Simulation summary

| Formula | Space group | Case | Method | Work function [eV] |
|---|---|---|---|---|
| Sc5TlGa2(001) | I4/mcm, #140 | - | r2SCAN+rVV10 | 4.31 |
| Ni3Pt4Zn(001) | I4/mmm, #139 | - | DFT-r2SCAN | 4.30 |
| TiCuGe(013) | Pnma, #62 | - | DFT-r2SCAN | 4.34 |
| hexagonal Laves phase FeBe2(21-30) | - | - | DFT-r2SCAN | 4.55 |
| LaIn4(105) | Imma, #74 | - | DFT-r2SCAN | 3.72 |
| Pt5Be4Cd(001) | P4/mmm, #123 | - | DFT (LDA) | 3.57 |
| four-layer hexagonal BaRuO3(10-12) | - | - | DFT-r2SCAN | 4.07 |
| Fe6Ga2B(311) | Fm-3m, #225 | - | DFT-r2SCAN | 4.52 |
| Nb3W | Fm-3m | (111) surface | r2SCAN+rVV10 | 3.93 |
| Hf3Ni2Si3 | Cmcm | (010) surface, no spin | DFT-r2SCAN | 3.48 |
| Sc2FeSi2(001) | C2/m, #12 | spin-unpolarized | DFT-PBEsol | 3.59 |
| PaMnSi2(210) | Pnma, #62 | - | r2SCAN+rVV10 | 3.91 |
| Tb2Ir2Si | C2/c | (11-1) surface | DFT-r2SCAN | 3.28 |
| Y5AuTe4 | I4/m | (310) surface | DFT-r2SCAN | 3.17 |
| ThRu2B2(101) | Fddd, #70 | - | DFT-r2SCAN | 4.00 |
| Ta4NiB(112) | P4/nbm, #125 | spin-unpolarized | DFT-r2SCAN | 3.92 |
| Nb3WMo6 | P21/m | (10-2) surface | DFT-r2SCAN | 4.49 |
| Pd12InBi3(112) | P4/mmm, #123 | - | DFT-r2SCAN | 4.37 |
| Ti6Mn5Al(123) | Immm, #71 | - | DFT-r2SCAN | 4.26 |
| Sc5Ir3(0001) | P63/mcm, #193 | - | DFT-r2SCAN | 3.27 |
| Sc2GeS(001) | I41/amd, #141 | - | DFT-r2SCAN | 4.15 |
| Sc3PN | Pnma | (100) surface | DFT-r2SCAN | 2.93 |
| NbRhSi | Pnma | (001) surface | r2SCAN+rVV10 | 4.13 |
| Bi2AsTe | R-3m | (10-14) surface | r2SCAN+rVV10 | 4.13 |